Calculated properties

Q: What does r2SCAN meta-GGA give for Ba13 O16 Ra3 [Im-3m, no. 229]?
A: The magnetization M is 0.0 μB per atom.

Q: What does r2SCAN+rVV10 give for B2 O6 Pb1 Zn1 [P2_1/c, no. 14]?
A: The magnetization M is 0.0 μB per atom.

Task: estimate the r2SCAN+U result for Cs3TlMo2(SO4)6 [P-3] (remark: the magnetic order is undecided).
Answer: magnetization M 0.2 μB per atom

Task: estimate the r2SCAN+U result for Cs2 Ni1 O12 W3 [R32, no. 155].
Answer: magnetization M 0.0 μB per atom

Task: estimate the r2SCAN meta-GGA result for Ba2 Ir1 O4 [C2/c, no. 15] (remark: the magnetic order is undecided).
Answer: magnetization M 0.0 μB per atom

Task: estimate the DFT (PBEsol) result for In2 Te1 [Immm, no. 71].
Answer: magnetization M 0.0 μB per atom

Task: estimate the r2SCAN+rVV10 result for Cs24O7Te4 [Pm].
Answer: magnetization M 0.0 μB per atom

Q: What does r2SCAN meta-GGA give for In1 O6 Tl3 [Ia-3, no. 206]?
A: The magnetization M is 0.0 μB per atom.

Task: estimate the HSEsol result for GdAg4Ir3(SO4)8 [C2/m] (remark: the magnetic order is undecided).
Answer: magnetization M 0.1 μB per atom

Task: estimate the r2SCAN meta-GGA result for Hg4 Mg8 O11 Ti8 [R-3m, no. 166].
Answer: magnetization M 0.0 μB per atom

Q: What does DFT (PBEsol) give for Al1 F1 S1 [P4_2/mmc, no. 131]?
A: The magnetization M is 0.0 μB per atom.

Task: estimate the r2SCAN+rVV10 result for Ag2CdSnSe2S2 [P21].
Answer: magnetization M 0.0 μB per atom

Q: What does r2SCAN meta-GGA give for Zr2GeSiAsTe [P4/nmm]?
A: The magnetization M is 0.0 μB per atom.

Q: What does HSE06 hybrid DFT give for Co2 Ni6 O9 [P-31m, no. 162]?
A: The magnetization M is 0.0 μB per atom.

Q: What does r2SCAN+rVV10 give for As2 Be2 Ca1 [P-3m1, no. 164]?
A: The magnetization M is 0.0 μB per atom.

Task: estimate the r2SCAN meta-GGA result for Al1 As4 Li1 Si2 [P-42c, no. 112].
Answer: magnetization M 0.0 μB per atom